Ga4P3As (space group Amm2, No. 38), v_{Ga}^0 center (next to 4 P), 32-atom host supercell / PBE (remark: doubtful) / total magnetic moment per cell 1.013 Bohr magnetons
MgSnP2 (space group I-42d, No. 122), v_{Mg}^0 center, 32-atom host supercell / PBE (remark: doubtful: the moment doesn't fit the electron count, so bands are partly filled on this k-mesh) / total magnetic moment per cell 1.184 Bohr magnetons / highest spin moment of any atom 0.118 Bohr magnetons
magnesium chromite (space group I41/amd, No. 141), Zn_{Mg} center, site fraction 1/4 / r²SCAN / total magnetic moment per cell 0.000 Bohr magnetons / highest spin moment of any atom 2.835 Bohr magnetons
Li2PdO2 (space group Immm, No. 71), N_{O} center, dopant: N, 10% / PBE / total magnetic moment per cell 1 Bohr magnetons / highest spin moment of any atom 0.373 Bohr magnetons
Al2CS (space group R3m, No. 160), N_{C} center, at a (0001) biaxial strain of -2% (ordered structure's axes), site fraction 1/7 / r²SCAN (remark: doubtful) / total magnetic moment per cell 0.002 Bohr magnetons / highest spin moment of any atom 0.000 Bohr magnetons
BaCO3 (space group C2/m), B substituting for C, 25% B / PBEsol (remark: doubtful) / total magnetic moment per cell 1 Bohr magnetons / highest spin moment of any atom 0.175 Bohr magnetons
SnGeSi4N8 (space group Pm, No. 6), v_{N}^0 center (site 1 of 8), 28-atom host supercell / LDA (remark: doubtful: the moment doesn't fit the electron count, so bands are partly filled on this k-mesh) / total magnetic moment per cell 0.885 Bohr magnetons / highest spin moment of any atom 0.196 Bohr magnetons
H2NiO2 (space group P-3m1, No. 164), v_{H}^0 center, biaxial ε∥ = +0.75% on (0001), 45 atoms/cell / rev-vdW-DF2 / total magnetic moment per cell 17 Bohr magnetons / highest spin moment of any atom 1.565 Bohr magnetons